Simulation summary

- ScAl3N4 (Cm, No. 8): DD-RSH-CAM calculated minimum direct energy gap less the fundamental gap with the dielectric-dependent range-separated hybrid DD-RSH-CAM 0.04 eV